DFT results

| Crystal | Space group | System | Theory | Result |
|---|---|---|---|---|
| CoOF (cobalt(III) oxyfluoride) | #31 | - | r2SCAN+U | volumetric mass density 4.97 g/cm³ |
| KNbB2O6 | #31 | - | r²SCAN | volumetric mass density 3.06 g/cm³; ΔE vs. competing phases 6 meV per atom; atomisation energy per atom 6.37 eV per atom |
| Ti6FeSb | #136 | - | r²SCAN | volumetric mass density 5.73 g/cm³; ΔE vs. competing phases 94 meV per atom; atomisation energy per atom 4.60 eV per atom; N(E_F) 0.61 per eV per atom |
| RbAsCl6 | #166 | - | r2SCAN+rVV10 | volumetric mass density 2.92 g/cm³; atomisation energy per atom 2.57 eV per atom |
| YNbB4 | #65 | - | GGA-PBE | volumetric mass density 5.65 g/cm³; atomisation energy per atom 6.65 eV per atom; N(E_F) 0.15 per eV per atom |
| Ba2In2O5 | Ima2 | - | r²SCAN | volumetric mass density 6.33 g/cm³; ΔE vs. competing phases 1 meV per atom; atomisation energy per atom 4.88 eV per atom |
| Ni3SiH | #221 | - | r²SCAN | volumetric mass density 7.72 g/cm³; ΔE vs. competing phases 46 meV per atom; atomisation energy per atom 4.50 eV per atom; N(E_F) 0.72 per eV per atom |
| Li2FeCrO4 | #166 | - | r2SCAN+U | volumetric mass density 4.31 g/cm³; ΔE vs. competing phases 19 meV per atom |
| Li3LaAs2 | #12 | spin polarization neglected | GGA-PBE | volumetric mass density 4.40 g/cm³; atomisation energy per atom 3.43 eV per atom |
| SrFe2Al9 | P6/mmm | - | r²SCAN | volumetric mass density 3.46 g/cm³; ΔE vs. competing phases -4 meV per atom; atomisation energy per atom 3.87 eV per atom; N(E_F) 0.39 per eV per atom |
| KAlS2 | #140 | - | r2SCAN+rVV10 | volumetric mass density 2.41 g/cm³; ΔE vs. competing phases 44 meV per atom; atomisation energy per atom 4.20 eV per atom |
| CsAlCl4 (caesium tetrachloroaluminate) | #82 | - | r2SCAN+rVV10 | volumetric mass density 2.86 g/cm³; ΔE vs. competing phases -50 meV per atom; atomisation energy per atom 3.77 eV per atom |
| GdAlGeH | #156 | - | r²SCAN | volumetric mass density 6.45 g/cm³; ΔE vs. competing phases 106 meV per atom; atomisation energy per atom 3.95 eV per atom; N(E_F) 0.44 per eV per atom |
| TaW3Si8 | P4/mmm | - | r²SCAN | volumetric mass density 9.69 g/cm³; ΔE vs. competing phases 25 meV per atom; atomisation energy per atom 6.09 eV per atom; N(E_F) 0.24 per eV per atom |
| Li2VF5 | #15 | - | r2SCAN+U | volumetric mass density 3.18 g/cm³; ΔE vs. competing phases -2 meV per atom |
| FeNbCl6 | #5 | - | r2SCAN+U+rVV10 | volumetric mass density 3.05 g/cm³; ΔE vs. competing phases 39 meV per atom |
| C6H3N2Br5 | #1 | spin polarization neglected | r2SCAN+D4 | volumetric mass density 2.80 g/cm³ |
| YFe2N2 | #164 | - | r²SCAN | volumetric mass density 6.38 g/cm³; ΔE vs. competing phases 231 meV per atom; atomisation energy per atom 5.22 eV per atom; N(E_F) 0.18 per eV per atom |
| Y2ZrAs2 | #127 | - | GGA-PBE | volumetric mass density 6.17 g/cm³; atomisation energy per atom 5.23 eV per atom; N(E_F) 1.08 per eV per atom |
| Rb2KInF6 | #146 | - | r²SCAN | volumetric mass density 3.65 g/cm³; ΔE vs. competing phases 34 meV per atom; atomisation energy per atom 3.95 eV per atom |
| LuZnPS | #186 | - | r2SCAN+rVV10 | volumetric mass density 6.18 g/cm³; ΔE vs. competing phases 7 meV per atom; atomisation energy per atom 4.61 eV per atom |
| ZrPtGa | #216 | - | r²SCAN | volumetric mass density 9.88 g/cm³; atomisation energy per atom 5.67 eV per atom; N(E_F) 1.106 per eV per atom |
| Lu2Mo2C3 | C2/m | - | r²SCAN | volumetric mass density 9.78 g/cm³; ΔE vs. competing phases 44 meV per atom; atomisation energy per atom 6.56 eV per atom; N(E_F) 0.29 per eV per atom |
| Gd2SiS | #166 | - | GGA-PBE | volumetric mass density 6.47 g/cm³; ΔE vs. competing phases 86 meV per atom; atomisation energy per atom 5.13 eV per atom; N(E_F) 0.28 per eV per atom |